Calculated properties

| formula | symmetry | case | method | remark | result |
|---|---|---|---|---|---|
| La1 O4 Ta1 | Cmc2_1, No. 36 | indium at the tantalum position, sublattice concentration 1/4 | DFT-PBEsol | - | total spin magnetic moment of the cell 2 μ_B; largest atomic spin magnetic moment 0.577 μ_B |
| geikielite (MgTiO3) | R-3 | Ru substituting for Ti, 1 in 14 | mBEEF | - | total spin magnetic moment of the cell 1.999 μ_B; largest atomic spin magnetic moment 1.555 μ_B |
| Cs4 Fe1 O3 | P-1, No. 2 | neutral cesium-site vacancy (site 4 of 4), 32-atom supercell | DFT (r2SCAN) | - | total spin magnetic moment of the cell 15 μ_B; largest atomic spin magnetic moment 3.285 μ_B |
| lithium niobite (LiNbO2) | - | gold at the niobium position, sublattice concentration 1/8 | MGGAC | - | total spin magnetic moment of the cell 1.999 μ_B; largest atomic spin magnetic moment 0.344 μ_B |
| CoAl2S4 | I41/amd | Ge substituting for Al, 1 in 8 | r2SCAN+rVV10 | not the ground state | total spin magnetic moment of the cell 11 μ_B; largest atomic spin magnetic moment 2.366 μ_B |
| Ca1 Cr1 La2 O6 | R-3, No. 148 | fluorine at the oxygen position, sublattice concentration 1/18 | hybrid DFT (HSE06) | - | total spin magnetic moment of the cell 7 μ_B; largest atomic spin magnetic moment 2.288 μ_B |
| chalcopyrite ZnGeP2 | I-42d | Nb substituting for Zn, 1 in 8 | hybrid DFT (HSE06) | doubtful | total spin magnetic moment of the cell 1 μ_B |
| galena (PbS) | Fm-3m | Sb substituting for S, 6.25% Sb | TM | doubtful | total spin magnetic moment of the cell 0.077 μ_B; largest atomic spin magnetic moment 0.016 μ_B |